Computed values

According to DFT-r2SCAN, Cs₂RbYF₆ (Fm3̄m) has a shear modulus μ of 12 GPa and a Young's modulus of 32 GPa.
At the DFT-r2SCAN level, Ba2Sc2O5 (I4122) shows a shear modulus μ of 53.2 GPa and a Young's modulus of 138 GPa.
At the r²SCAN+rVV10 level, Pd3AgZn2Te2 (Pmma) shows a shear modulus μ of 26 GPa and a Young's modulus of 73 GPa.
At the DFT-r2SCAN level, YFe2Si2 (I4/mmm) shows a shear modulus μ of 73 GPa and a Young's modulus of 184 GPa.
According to DFT-r2SCAN, LiAl₂SbO₆ (R3) has a shear modulus μ of 117 GPa and a Young's modulus of 289 GPa.
According to DFT-r2SCAN, LiRhBe (P4/nmm) has a shear modulus μ of 32 GPa and a Young's modulus of 81 GPa.
According to r²SCAN+rVV10, La₂Pt₃Pb₂Bi₂ (I4̄m2) has a shear modulus μ of 27 GPa and a Young's modulus of 73 GPa.
At the DFT-r2SCAN level, Sc₃MnC₄ (Immm) shows a shear modulus μ of 132.2 GPa and a Young's modulus of 314 GPa.
According to DFT-r2SCAN, WRe3Co2B3 (Amm2) has a shear modulus μ of 140.4 GPa and a Young's modulus of 373 GPa.
At the DFT-r2SCAN level, CaAuSn (Imm2) shows a shear modulus μ of 33.9 GPa and a Young's modulus of 86 GPa.
According to DFT-PBE, HoRuB₂ (Pnma) has a shear modulus μ of 111.4 GPa and a Young's modulus of 279 GPa.
According to DFT-PBE, Zr₃O₄S₂ (I4/mmm) has a shear modulus μ of 96 GPa and a Young's modulus of 245 GPa.
At the DFT-r2SCAN level, MoGeSi (P4/nmm) shows a shear modulus μ of 171 GPa and a Young's modulus of 396 GPa.
At the DFT-r2SCAN level, YMgCu₄ (F4̄3m) shows a shear modulus μ of 49 GPa and a Young's modulus of 127 GPa.
At the r²SCAN+U level, MnSiO₄ (Cmmm) shows a shear modulus μ of 171 GPa and a Young's modulus of 427 GPa.
According to DFT-PBE, V₂Ga₅ (P4/mbm) has a shear modulus μ of 77 GPa and a Young's modulus of 189 GPa.
At the r²SCAN+rVV10 level, Tl₂PbO₂ (P3̄m1) shows a shear modulus μ of 18 GPa and a Young's modulus of 46 GPa.
At the DFT-r2SCAN level, cadmium orthoarsenate (Cd₃(AsO₄)₂) (C2/m) shows a shear modulus μ of 26 GPa and a Young's modulus of 70 GPa.
At the DFT-r2SCAN level, CaNb₂N₂ (R3̄m) shows a shear modulus μ of 132 GPa and a Young's modulus of 326 GPa.
At the DFT-r2SCAN level, Cr2BeB6 (P6/mmm) (no spin) shows a shear modulus μ of 171 GPa and a Young's modulus of 424 GPa.
At the DFT-r2SCAN level, Hf₃Re₃B₂As (P6̄) shows a shear modulus μ of 139 GPa and a Young's modulus of 351 GPa.
At the DFT-r2SCAN level, KCaCo₄As₄ (P4/mmm) (without spin polarization) shows a shear modulus μ of 37.1 GPa and a Young's modulus of 93.6 GPa.
According to DFT-PBE, rock-salt lanthanum monosulphide (Fm3̄m) has a shear modulus μ of 39.6 GPa and a Young's modulus of 102 GPa.
According to DFT-r2SCAN, Na2PtPb4 (P4/mmm) has a shear modulus μ of 13 GPa and a Young's modulus of 34 GPa.
At the DFT-r2SCAN level, Sr₂Bi (I4/mmm) shows a shear modulus μ of 20.5 GPa and a Young's modulus of 49 GPa.
According to r²SCAN+rVV10, Tl₃Hg₃ScO₃ (C2/m) has a shear modulus μ of 11 GPa and a Young's modulus of 29 GPa.
At the DFT-r2SCAN level, LiCaCu2P2 (P-3m1) shows a shear modulus μ of 49.7 GPa and a Young's modulus of 125 GPa.
According to DFT-r2SCAN, KGaGe (P6̄m2) has a shear modulus μ of 25 GPa and a Young's modulus of 60 GPa.
At the DFT-r2SCAN level, Ti₂Ni₂Sn (P4/mbm) shows a shear modulus μ of 72.6 GPa and a Young's modulus of 189 GPa.
At the r²SCAN+rVV10 level, PbMgGe₂O₆ (P3̄) shows a shear modulus μ of 44.9 GPa and a Young's modulus of 109 GPa.
According to DFT-PBE, C14 ZrOs₂ has a shear modulus μ of 93 GPa and a Young's modulus of 251 GPa.
According to DFT-r2SCAN, vanadium(II) oxide (VO) (Pm3̄m) has a shear modulus μ of 157 GPa and a Young's modulus of 388 GPa.